DFT results

With r²SCAN+rVV10, we obtain for the 8-formula-unit BaZrO3 perovskite supercell with 1 La substituted for Ba and 1 N for O (lowest arrangement found, stress-free, space group C2, pseudocubic axes a ≤ b ≤ c) (remark: this method missed its lab check; functionals disagree on whether it's polar) a soft phonon frequency for polarization along a of 30 1/cm, a frequency of the soft mode polarized along b of 30 1/cm, a soft phonon frequency for polarization along c of 51 1/cm, a soft-mode fraction of the ionic dielectric constant along a of 0.25, a soft-mode share of the b-axis lattice permittivity of 0.25 and a soft-mode fraction of the ionic dielectric constant along c of 0.17.
Calculations on a TiO2/HfO2 superlattice (rutile phase, (101) stacking) (1 and 3 cation planes in turn, stress-free, space group Pc, the ideal rutile cell's axes) with LDA (remark: the same calculation in r2SCAN+rVV10 missed its lab check; the cell is polar, so this may be a frozen ferroelectric's response; undoped rutile TiO2 comes out much too soft) yield a soft phonon frequency for polarization along a of 215 1/cm, a frequency of the soft mode polarized along b of 187 1/cm, a soft phonon frequency for polarization along c of 251 1/cm, a soft-mode fraction of the ionic dielectric constant along a of 0.51, a soft-mode share of the b-axis lattice permittivity of 0.19 and a soft-mode fraction of the ionic dielectric constant along c of 0.24.
With LDA, we obtain for a rock-salt MgO supercell with 6 of its 16 Mg atoms replaced by Be (one quasi-random cell, stress-free, space group P1, pseudocubic axes a ≤ b ≤ c) (remark: the same calculation in r2SCAN+rVV10 missed its lab check; the rock-salt cell is probably only metastable; the rock-salt cell is far from its ideal form) a soft phonon frequency for polarization along a of 552 1/cm, a frequency of the soft mode polarized along b of 173 1/cm, a soft phonon frequency for polarization along c of 697 1/cm, a soft-mode fraction of the ionic dielectric constant along a of 0.11 and a soft-mode share of the b-axis lattice permittivity of 0.20.
Calculations on a rock-salt MgO supercell with 8 of its 16 Mg atoms replaced by Be (one quasi-random cell, stress-free, space group P1, pseudocubic axes a ≤ b ≤ c) with PBEsol (remark: the same calculation in r2SCAN+rVV10 missed its lab check; the rock-salt cell is probably only metastable; the rock-salt cell is far from its ideal form) yield a soft phonon frequency for polarization along a of 120 1/cm, a frequency of the soft mode polarized along b of 216 1/cm, a soft phonon frequency for polarization along c of 179 1/cm and a soft-mode share of the b-axis lattice permittivity of 0.06.